DFT results

Q: What does DFT (PBEsol) give for orthorhombic As3CoMn3Ru2(0 1 0) (Amm2, orthorhombic) (16.5 Å film)?
A: The work function is 4.36 eV.

Task: estimate the PBEsol+DMFT result for a slab cut parallel to the (101) plane of Al4Cr (about 12 Å thick ({215} on the underlying tetragonal axes), with In for the outermost Al).
Answer: largest persistent d-electron local moment in the paramagnet 2.677 μ_B and largest instantaneous d-shell magnetic moment 3.168 μ_B

Q: What does DFT (r2SCAN) give for the (11-20) surface of AlGeO3 (P-31m) (4.8 Å film)?
A: The specific surface energy is 1.63 J/m2.

Task: estimate the HISS result for tetragonal Cu2Ti3 (I4/mmm, tetragonal).
Answer: calculated E_g 0.00 eV

Q: What does DFT (r2SCAN) give for hexagonal BiInNi2 (P-6m2, hexagonal)?
A: The DOS near E_F (about ±0.4 eV) is 0.602 states/eV per atom.

Q: What does DFT (LDA) give for monoclinic AgSSeY(1 0 0) (P21, monoclinic) (12.5 Å film)?
A: The VBM depth below vacuum is 5.48 eV.

Task: estimate the MACE-MPA-0 (machine-learned potential) result for monoclinic GaIn5Sb6 (C2, monoclinic).
Answer: enthalpy of formation -0.12 eV/atom

Task: estimate the DFT (LDA) result for the (110) surface of Li2CaGe (Fm-3m) (9.3 Å film) (remark: doubtful).
Answer: work function 3.15 eV

Task: estimate the DFT (PBEsol) result for the (110) surface of MgSc2Zn (P4mm) (8.9 Å film).
Answer: DOS near E_F (about ±0.2 eV) 1.175 states/eV per atom

Task: estimate the N12-SX result for orthorhombic Cu2MgS2Se2Si(1 1 0) (Fmm2, orthorhombic) (5.5 Å film).
Answer: VBM depth below vacuum 6.46 eV

Q: What does hybrid DFT (HSE06) give for a neutral Br vacancy (site 1 of 2) in Cs2ReFBr5 (I4mm) (36-atom cell) (remark: not the ground state)?
A: The calculated E_gap (HOMO-LUMO) is 1.514 eV, the total spin moment m_s of the cell is 13 μ_B and the highest spin moment of any atom is 3.378 μ_B.

Q: What does rSCAN give for cubic F6Rb3Sc (Fm-3m, cubic) (remark: doubtful: it includes the strain energy of another functional's geometry)?
A: The enthalpy of formation is -3.52 eV/atom.

Q: What does hybrid DFT (HSE06) give for substitutional Pb on the Si site (PbSi) (next to 4 Ge) in triclinic Ge8Si3Sn3 (P1, triclinic) (1 in 6)?
A: The substitutional energy is 0.54 eV.

Q: What does r2SCAN+SOC give for substitutional Bi on the Si site (BiSi) (next to 6 Ti) in trigonal C4Si2Ti5W (P3m1, trigonal) (1 in 8)?
A: The DOS near E_F (about ±0.4 eV) is 0.305 states/eV per atom.

Task: estimate the PBEsol+SOC result for a slab cut parallel to the (100) plane of B2Ba2CdO6 (about 8 Å thick, with Pb for the outermost Ba).
Answer: conduction band minimum below the vacuum level 3.27 eV

Q: What does DFT (r2SCAN) give for hexagonal AsP2Ta3(11-20) (P-6m2, hexagonal) (5.0 Å film)?
A: The specific surface energy is 2.25 J/m2.